Q: What does DD-r²SCANH with spin-orbit coupling give for orthorhombic LiZn₂BO₄ [#31]?
A: The excess of the least direct gap over the band gap by DD-r2SCANH is 0.11 eV.

Task: estimate the DFT (PBE) result for tetragonal Ra₄AuHg₂Tl [#123].
Answer: magnetic moment 0.00 μB per atom

Q: What does r²SCAN with the coupling to phonons give for cubic Li₃Sn [#225]?
A: The Sommerfeld coefficient γ in r2SCAN is 4.33 mJ/(mol K²).

Q: What does DFT (PBEsol) give for tetragonal ZrBeP [#129] (wavelength: 633, thickness: 10)?
A: The chroma C* is 2, the share of sunlight that a flat surface absorbs is 39 %, the transmittance of daylight through a film 10 nm thick is 18 %, the width of the hyperbolic range of photon energy is 0.00 eV, the contrast of the reflectance between polarisations at 633 nm is 5 points and the mean absorption of a small sphere in water from 400 to 700 nm is 13.5 μm² per μm³.

Q: What does DFT (r2SCAN) give for orthorhombic K₂TeS₂ [#36]?
A: The formation energy is -0.97 eV per atom.

Q: What does DFT (r2SCAN) give for hexagonal TlTaSe₂ [#194]?
A: The formation energy is -0.77 eV per atom.

Q: What does DFT (r2SCAN) give for tetragonal BaSrBe₄N₄ [#83]?
A: The magnetic moment is 0.00 μB per atom.

Task: estimate the r²SCAN+rVV10 result for trigonal Ca₂TaON₂ [#164].
Answer: density 6.83 g/cm³, energy above competing phases 32 meV/atom, cohesive energy 6.27 eV/atom and states at Fermi level 0.21 per eV per atom